DFT results

Potassium replacing tantalum (K_Ta) in tantalum nitride Ta3N5 [Cmcm, #63] (on the 8f site with 6 N neighbours at a mean 2.09 Å, with the pure elements as reservoirs) was studied in HSE06 (remark: a hybrid suits this metal reservoir poorly; not checked against measurements), where its ΔHf (EF = E_VBM + Eg/2) equals 7.41 eV, its most stable charge state with the Fermi level at midgap equals 2 e, its defect formation energy at the valence band maximum (q = +4) equals 4.44 eV, its defect formation energy at the valence band maximum (q = +2) equals 5.14 eV and its defect formation energy at the valence band maximum (q = -2) equals 10.74 eV.
Silver at an interstitial site (Ag_i) in rutile GeO2 [P42/mnm, #136] (with the pure elements as reservoirs) was studied in r2SCAN with HSE06 band edges (remark: a lower state may be missing; not checked against measurements), where its ΔHf (EF = E_VBM + Eg/2) equals 6.64 eV and its most stable charge state with the Fermi level at midgap equals 1 e.
Antimony replacing aluminum (Sb_Al) in ordered Ga0.75Al0.25P [P-43m, #215] (an ordered alloy, with the pure elements as reservoirs) was studied in HSE06 (remark: not checked against measurements), where its ΔHf (EF = E_VBM + Eg/2) equals 3.44 eV, its most stable charge state with the Fermi level at midgap equals 2 e, its defect formation energy at the valence band maximum (q = +2) equals 1.15 eV, its defect formation energy at the valence band maximum (q = +1) equals 2.38 eV and its defect formation energy at the valence band maximum (q = 0) equals 3.96 eV.
Lead replacing silicon (Pb_Si) in Si2CN4 [Aea2, #41] (with the pure elements as reservoirs) was studied in rev-vdW-DF2 with HSE06 band edges (remark: not converged with the cell's size; not checked against measurements), where its ΔHf (EF = E_VBM + Eg/2) equals 5.10 eV and its most stable charge state with the Fermi level at midgap equals -2 e.
Beryllium replacing aluminum (Be_Al) in YAG (Y3Al5O12) (on the 24d site with 4 O neighbours at a mean 1.77 Å, with the pure elements as reservoirs) was studied in rev-vdW-DF2 with HSE06 band edges (remark: not checked against measurements), where its ΔHf (EF = E_VBM + Eg/2) equals 1.96 eV and its most stable charge state with the Fermi level at midgap equals -1 e.
Within r2SCAN with HSE06 band edges, tantalum replacing barium (Ta_Ba) in rhombohedral BaTiO3 (with the pure elements as reservoirs) (remark: not checked against measurements) is found to have a ΔHf (EF = E_VBM + Eg/2) of 0.82 eV and a most stable charge state with the Fermi level at midgap of 3 e.
Within r2SCAN+rVV10 with HSE06 band edges, carbon at an interstitial site (C_i) in ordered GeSe0.25S0.75 [P-1, #2] (an ordered alloy, with the pure elements as reservoirs) (remark: a lower state may be missing; not checked against measurements) is found to have a ΔHf (EF = E_VBM + Eg/2) of 2.85 eV and a most stable charge state with the Fermi level at midgap of -2 e.
Titanium at an interstitial site (Ti_i) in ordered Mg0.75Cd0.25Te [P-43m, #215] (an ordered alloy, in the growth that favours it most, with chemical potentials relative to the elements of -0.69 eV for Ti) was studied in r2SCAN+rVV10 with HSE06 band edges (remark: a lower state may be missing; not checked against measurements), where its ΔHf (EF = E_VBM + Eg/2) equals 1.84 eV.
Cadmium replacing aluminum (Cd_Al) in ordered In0.25Al0.75As [P-43m, #215] (an ordered alloy, with the pure elements as reservoirs) was studied in HSE06 (remark: not checked against measurements), where its ΔHf (EF = E_VBM + Eg/2) equals 1.07 eV, its most stable charge state with the Fermi level at midgap equals -1 e, its defect formation energy at the valence band maximum (q = 0) equals 1.84 eV and its defect formation energy at the valence band maximum (q = -1) equals 2.15 eV.
Chromium replacing gallium (Cr_Ga) in ordered Ga0.875Al0.125As [F-43m, #216] (an ordered alloy, on the 4a site with 4 As neighbours at a mean 2.46 Å, with the pure elements as reservoirs) was studied in r2SCAN with HSE06 band edges (remark: not checked against measurements), where its ΔHf (EF = E_VBM + Eg/2) equals 1.55 eV and its most stable charge state with the Fermi level at midgap equals 0.00 e.
Silver at an interstitial site (Ag_i) in As2Se3 [C2/m, #12] (with the pure elements as reservoirs) was studied in rev-vdW-DF2 with HSE06 band edges (remark: a lower state may be missing; not checked against measurements), where its ΔHf (EF = E_VBM + Eg/2) equals 0.45 eV and its most stable charge state with the Fermi level at midgap equals 1 e.
Within rev-vdW-DF2 with HSE06 band edges, silicon replacing bismuth (Si_Bi) in BiSbTe3 [P2/m, #10] (an ordered alloy, with the pure elements as reservoirs) (remark: an unsure finite-size correction; not checked against measurements) is found to have a ΔHf (EF = E_VBM + Eg/2) of 0.86 eV and a most stable charge state with the Fermi level at midgap of -1 e.
Cobalt at an interstitial site (Co_i) in hafnium oxide HfO2 [P42/nmc, #137] (with the pure elements as reservoirs) was studied in r2SCAN with HSE06 band edges (remark: a lower state may be missing; not checked against measurements), where its ΔHf (EF = E_VBM + Eg/2) equals 2.93 eV and its most stable charge state with the Fermi level at midgap equals 1 e.
Interstitial Co in Al4Sb3As [P-43m] (an ordered alloy, with the pure elements as reservoirs) was studied in HSE06 (remark: a lower state may be missing; a hybrid suits this metal reservoir poorly; not checked against measurements), where its ΔHf (EF = E_VBM + Eg/2) equals 0.53 eV, its most stable charge state with the Fermi level at midgap equals 1 e, its defect formation energy at the valence band maximum (q = +1) equals -0.19 eV and its defect formation energy at the valence band maximum (q = 0) equals 1.18 eV.
Within rev-vdW-DF2 with HSE06 band edges, erbium replacing titanium (Er_Ti) in cubic SrTiO3 (with the pure elements as reservoirs) (remark: the guest's 4f shell is frozen; not checked against measurements) is found to have a ΔHf (EF = E_VBM + Eg/2) of 2.08 eV and a most stable charge state with the Fermi level at midgap of -1 e.
Within HSE06, arsenic replacing sulfur (As_S) in ordered ZnSe0.25S0.75 [P-43m, #215] (an ordered alloy, with the pure elements as reservoirs) (remark: not checked against measurements) is found to have a ΔHf (EF = E_VBM + Eg/2) of 2.33 eV, a most stable charge state with the Fermi level at midgap of -1 e, a defect formation energy at the valence band maximum (q = +2) of 2.31 eV, a defect formation energy at the valence band maximum (q = +1) of 2.37 eV, a defect formation energy at the valence band maximum (q = 0) of 2.82 eV and a defect formation energy at the valence band maximum (q = -1) of 3.85 eV.
Within rev-vdW-DF2 with HSE06 band edges, tantalum replacing magnesium (Ta_Mg) in ordered Mg0.5Zn0.5O [Pmc21, #26] (an ordered alloy, with the pure elements as reservoirs) (remark: an unsure finite-size correction; not checked against measurements) is found to have a ΔHf (EF = E_VBM + Eg/2) of -0.38 eV and a most stable charge state with the Fermi level at midgap of 3 e.
Antimony replacing sulfur (Sb_S) in ordered GeSe0.75S0.25 [P-1, #2] (an ordered alloy, with the pure elements as reservoirs) was studied in HSE06 (remark: not checked against measurements), where its ΔHf (EF = E_VBM + Eg/2) equals 1.38 eV, its most stable charge state with the Fermi level at midgap equals -1 e, its defect formation energy at the valence band maximum (q = 0) equals 1.76 eV and its defect formation energy at the valence band maximum (q = -1) equals 2.11 eV.
Indium replacing aluminum (In_Al) in ordered AlSb0.5As0.5 [P-4m2, #115] (an ordered alloy, with the pure elements as reservoirs) was studied in HSE06 (remark: not checked against measurements), where its ΔHf (EF = E_VBM + Eg/2) equals 0.42 eV, its most stable charge state with the Fermi level at midgap equals 0.00 e and its defect formation energy at the valence band maximum (q = 0) equals 0.42 eV.
Within r2SCAN+rVV10 with HSE06 band edges, Pt on Bi's site in rhombohedral Bi2Se3 [R-3m] (with the pure elements as reservoirs) (remark: not checked against measurements) is found to have a ΔHf (EF = E_VBM + Eg/2) of 1.15 eV and a most stable charge state with the Fermi level at midgap of 1 e.
Within rev-vdW-DF2 with HSE06 band edges, rhenium replacing lead (Re_Pb) in galena (PbS) [Fm-3m, #225] (with the pure elements as reservoirs) (remark: not checked against measurements) is found to have a ΔHf (EF = E_VBM + Eg/2) of 2.62 eV and a most stable charge state with the Fermi level at midgap of 2 e.
Within rev-vdW-DF2 with HSE06 band edges, silver at an interstitial site (Ag_i) in ordered Mg0.25Zn0.75Se [P-43m, #215] (an ordered alloy, with the pure elements as reservoirs) (remark: a lower state may be missing; not checked against measurements) is found to have a ΔHf (EF = E_VBM + Eg/2) of 1.43 eV and a most stable charge state with the Fermi level at midgap of 1 e.
Within r2SCAN with HSE06 band edges, chlorine at an interstitial site (Cl_i) in cubic La2O3 [Ia-3, #206] (with the pure elements as reservoirs) (remark: a lower state may be missing; the guest may have taken a host atom's site; not checked against measurements) is found to have a ΔHf (EF = E_VBM + Eg/2) of -0.02 eV and a most stable charge state with the Fermi level at midgap of -1 e.
Tin replacing aluminum (Sn_Al) in ordered In0.5Al0.5P [P-4m2, #115] (with the pure elements as reservoirs) was studied in rev-vdW-DF2 with HSE06 band edges (remark: not checked against measurements), where its ΔHf (EF = E_VBM + Eg/2) equals 1.58 eV and its most stable charge state with the Fermi level at midgap equals 1 e.